DFT results

* rhombohedral antimony telluride in R-3m, No. 166, applied [11-20]–[0001] shear of +1.2%: rVV10 energy relative to the unstrained cell 0.414 meV/atom, shear stress 0.325 GPa
* In2Ga3P2As3 in Imm2, No. 44, under biaxial strain of +2% in the (001) plane: optB88-vdW energy relative to the unstrained cell 5.473 meV/atom, mean in-plane stress, positive in tension 1.688 GPa
* SrCa4O5 in C2/m, -1.6% biaxial strain in the (001) plane: PBEsol energy relative to the unstrained cell 5.514 meV/atom, mean in-plane stress, positive in tension -3.997 GPa
* CsRbGeBr4 in I4mm, No. 107, biaxially strained by +2% in the (110) plane, cell otherwise fixed: PBEsol energy relative to the unstrained cell 3.387 meV/atom, mean in-plane stress, positive in tension 0.696 GPa
* ZnAlSbTe in R3m, +1% uniaxial strain along [1-100]: PET-OMat-S (machine-learned potential) energy relative to the unstrained cell 0.654 meV/atom, uniaxial stress, positive in tension 0.678 GPa
* cubic aluminum nitride in F-43m, No. 216, uniaxially strained by +4.5% along [001]: PBEsol+D3(BJ) energy relative to the unstrained cell 12.04 meV/atom, uniaxial stress, positive in tension 9.091 GPa
* β-Ge3N4 in P63/m, +2.4% shear strain between [1-100] and [11-20]: PBEsol energy relative to the unstrained cell 1.566 meV/atom, shear stress 1.693 GPa
* beta-platinum dioxide, uniaxially strained by -4.5% along [001]: SG4 energy relative to the unstrained cell 23.95 meV/atom, uniaxial stress, positive in tension -15.19 GPa
* In2Ga2As3Sb in P3m1, No. 156, under biaxial strain of -1% in the (0001) plane: PET-OMat-S (machine-learned potential) energy relative to the unstrained cell 1.659 meV/atom, mean in-plane stress, positive in tension -0.937 GPa
* w-boron nitride, applied [1-100]–[11-20] shear of +3.38%: optPBE-vdW energy relative to the unstrained cell 8.464 meV/atom, shear stress 13.32 GPa
* Mg5ZnO6 in R32, No. 155, under biaxial strain of +0.5% in the (0001) plane: OFR2 energy relative to the unstrained cell 0.389 meV/atom, mean in-plane stress, positive in tension 1.282 GPa
* β-Ga2O3 in C2/m, +1.5% biaxial strain in the (010) plane: PBEsol energy relative to the unstrained cell 4.791 meV/atom, mean in-plane stress, positive in tension 5.039 GPa
* zinc blende Si0.5Ge0.5, uniaxially strained by +2.25% along [110]: GFN1-xTB (tight binding) energy relative to the unstrained cell 3.585 meV/atom, uniaxial stress, positive in tension 2.214 GPa
* ordered ZnS0.5Se0.5 in P3m1, No. 156, uniaxially strained by +1.5% along [0001]: PBEsol energy relative to the unstrained cell 1.375 meV/atom, uniaxial stress, positive in tension 1.735 GPa
* CuPS3 in P42/mnm, No. 136, +3.6% strain along [001], no Poisson relaxation: r²SCAN energy relative to the unstrained cell 7.665 meV/atom, uniaxial stress, positive in tension 3.212 GPa
* ordered Hg0.2Zn0.8S in I-4, No. 82, under biaxial strain of +0.8% in the (001) plane: r²SCAN+SOC energy relative to the unstrained cell 0.673 meV/atom, mean in-plane stress, positive in tension 0.649 GPa
* MgCdSeS in Pmm2, No. 25, under biaxial strain of -0.75% in the (001) plane: r²SCAN energy relative to the unstrained cell 1.029 meV/atom, mean in-plane stress, positive in tension -1.090 GPa
* Sn2Ge3SiN8 in R3m, No. 160, uniaxially strained by -1.5% along [0001]: PET-OMat-S (machine-learned potential) energy relative to the unstrained cell 3.086 meV/atom, uniaxial stress, positive in tension -5.942 GPa
* ordered Mg0.6Zn0.4O in I4/mmm, No. 139, applied [001]–[100] shear of +3.6%: r²SCAN energy relative to the unstrained cell 4.829 meV/atom, shear stress 4.538 GPa
* SnGe2 in P-3m1, No. 164, under biaxial strain of -1% in the (0001) plane: PET-OMat-S (machine-learned potential) energy relative to the unstrained cell 1.970 meV/atom, mean in-plane stress, positive in tension -1.132 GPa
* RbAg3Te2 in P-3m1, No. 164, under biaxial strain of +1.6% in the (0001) plane: r²SCAN+D4 energy relative to the unstrained cell 1.292 meV/atom, mean in-plane stress, positive in tension 0.353 GPa
* Ca3Cu2Zn2P4 in P-3m1, No. 164, uniaxially strained by -4.5% along [0001]: r²SCAN+rVV10 energy relative to the unstrained cell 13.22 meV/atom, uniaxial stress, positive in tension -5.098 GPa
* CdGeAsSb in Cc, No. 9, under biaxial strain of +2% in the (100) plane: PBEsol energy relative to the unstrained cell 7.025 meV/atom, mean in-plane stress, positive in tension 1.981 GPa
* PbSn4SeTe4 in I4mm, +1% biaxial strain in the (100) plane: LDA energy relative to the unstrained cell 1.411 meV/atom, mean in-plane stress, positive in tension 0.720 GPa